hydrogenated amorphous silicon carbonitride (SiCN:H) with 21% H (modelled as Si46N32C26H28), reaction Si-C + NH3 → Si-NH2 + H-C of one molecule with one Si-C bond, at one 1.91 Å bond picked as typical, with the attacked Si bonded to 2 N and 2 C, and the leaving C to 4 Si at angles of 98°, 118° and 137° to the bond by r²SCAN+rVV10 (remark: this method missed its lab check on reaction energies; the glass is a bond-switching model; other bonds change too; this glass's gap and easiest reactions may be those of defects) → change in Gibbs free energy on reaction at 1 bar per gaseous species and 25 °C 1.46 eV, change in Gibbs free energy on reaction at 1 bar per gaseous species and 400 °C 2.15 eV, change in Gibbs free energy on reaction at 1 bar per gaseous species and 900 °C 3.03 eV
a-SiOC (9 at.% C, H-free, Si$_{42}$C$_{10}$O$_{64}$ supercell), reaction Si-O + NH3 → Si-NH2 + H-O of one molecule with one Si-O bond, breaking one 1.68 Å bond picked so that both TS and product lie low in energy, where the target Si bonds to 3 O and 1 C and the outgoing O has 2 bonds to Si meeting at 125° by r²SCAN+rVV10 (remark: this method missed its lab check on reaction energies; the glass is a bond-switching model) → change in Gibbs free energy on reaction at 1 bar per gaseous species and 25 °C -0.58 eV, change in Gibbs free energy on reaction at 1 bar per gaseous species and 400 °C 0.03 eV, change in Gibbs free energy on reaction at 1 bar per gaseous species and 900 °C 0.79 eV
silicon-rich amorphous SiN:H containing 13 at.% hydrogen (modeled as Si$_{52}$N$_{56}$H$_{16}$), reaction Si-Si + HF → Si-F + H-Si of one molecule with one Si-Si bond, at a 2.34 Å bond chosen as representative, where the Si under attack is bound to 3 N and 1 Si and the departing Si to 3 N and 1 Si, the latter's back bonds at 94°, 101° and 129° to the bond by r²SCAN+rVV10 (remark: this method missed its lab check on reaction energies; the glass is a bond-switching model; other bonds change too) → change in Gibbs free energy on reaction at 1 bar per gaseous species and 25 °C -0.05 eV, change in Gibbs free energy on reaction at 1 bar per gaseous species and 400 °C 0.57 eV, change in Gibbs free energy on reaction at 1 bar per gaseous species and 900 °C 1.39 eV
amorphous SiO2 with one OH group to six Si (modelled as Si36O75H6), reaction Si-O + HCl → Si-Cl + H-O of one molecule with one Si-O bond, at one 1.64 Å bond picked for a low transition state, with the attacked Si bonded to 4 O, and the leaving O to 2 Si at an angle of 125° to the bond by r²SCAN+rVV10 (remark: this method missed its lab check on reaction energies; the glass is a bond-switching model) → change in Gibbs free energy on reaction at 1 bar per gaseous species and 25 °C 0.74 eV, change in Gibbs free energy on reaction at 1 bar per gaseous species and 400 °C 1.31 eV, change in Gibbs free energy on reaction at 1 bar per gaseous species and 900 °C 2.03 eV
amorphous MgSiO3, reaction Mg-O + HF → Mg-F + H-O of one molecule with one Mg-O bond, at one 2.03 Å bond picked as typical, with the attacked Mg bonded to 5 O, and the leaving O to 1 Si and 2 Mg at angles of 121° and 124° to the bond by r²SCAN+rVV10 (remark: this method missed its lab check on reaction energies; a learned potential made the glass; other bonds change too; the search is unsure in glasses with a metal; the molecule falls apart with no barrier; the attacked bond doesn't fully break) → change in Gibbs free energy on reaction at 1 bar per gaseous species and 25 °C -0.13 eV, change in Gibbs free energy on reaction at 1 bar per gaseous species and 400 °C 0.45 eV, change in Gibbs free energy on reaction at 1 bar per gaseous species and 900 °C 1.21 eV
amorphous GeO2, reaction Ge-O + HF → Ge-F + H-O of one molecule with one Ge-O bond, at one 1.76 Å bond picked as typical, with the attacked Ge bonded to O at 1.74, O at 1.76, O at 1.76 and O at 1.77 Å, and the leaving O to 2 Ge at an angle of 126° to the bond by r²SCAN+rVV10 (remark: this method missed its lab check on reaction energies; a learned potential made the glass; the attacked bond doesn't fully break) → change in Gibbs free energy on reaction at 1 bar per gaseous species and 25 °C 0.42 eV, change in Gibbs free energy on reaction at 1 bar per gaseous species and 400 °C 1.02 eV, change in Gibbs free energy on reaction at 1 bar per gaseous species and 900 °C 1.79 eV
hydrogenated amorphous silicon carbide (SiC:H) with 42% H (modelled as Si40C44H60), reaction Si-H + H2 → Si-H + H2 of one molecule with one Si-H bond, at one 1.48 Å bond picked as typical, with the attacked Si bonded to H at 1.48, C at 1.85, C at 1.87 and C at 1.89 Å, and the leaving H to 1 Si by r²SCAN+rVV10 (remark: this method missed its lab check on reaction energies; the glass is a bond-switching model; an exchange, so it measures only a rearrangement of the glass) → free energy change of the reaction at 25 °C with the by-product evolved as gas and every gaseous species at 1 bar 0.00 eV, free energy change of the reaction at 400 °C with the by-product evolved as gas and every gaseous species at 1 bar 0.00 eV, free energy change of the reaction at 900 °C with the by-product evolved as gas and every gaseous species at 1 bar 0.00 eV
amorphous-phase Si$_2$N$_2$O, reaction Si-O + H2 → Si-H + H-O of one molecule with one Si-O bond, a single 1.63 Å bond, picked for its low TS energy, between the attacked Si (bound to 3 O, 1 N) and the leaving O (bound to 2 Si, bond angle 120°) by r²SCAN+rVV10 (remark: this method missed its lab check on reaction energies; a learned potential made the glass; the attacked bond doesn't fully break) → change in Gibbs free energy on reaction at 1 bar per gaseous species and 25 °C 0.97 eV, change in Gibbs free energy on reaction at 1 bar per gaseous species and 400 °C 1.46 eV, change in Gibbs free energy on reaction at 1 bar per gaseous species and 900 °C 2.14 eV